* trigonal NbMoS2Se2 in No. 156, neutral S-on-Mo antisite defect, 24-atom cell: r²SCAN+D3(BJ) (remark: doubtful) density of electronic states g(E) within roughly 0.4 eV on either side of the Fermi level 0.534 states/eV per atom
* orthorhombic ordered TiSi0.5Ge0.5 in No. 51, Sb substitutional on Si, 25% Sb: TPSS density of electronic states g(E) within roughly 0.4 eV on either side of the Fermi level 0.719 states/eV per atom
* Li2CuSn in F-43m: rSCAN density of electronic states g(E) within roughly 0.4 eV on either side of the Fermi level 0.249 states/eV per atom
* monoclinic TaNb2C3 in No. 10, neutral Ta vacancy, 24-atom cell: r2SCAN meta-GGA density of electronic states g(E) within roughly 0.4 eV on either side of the Fermi level 0.299 states/eV per atom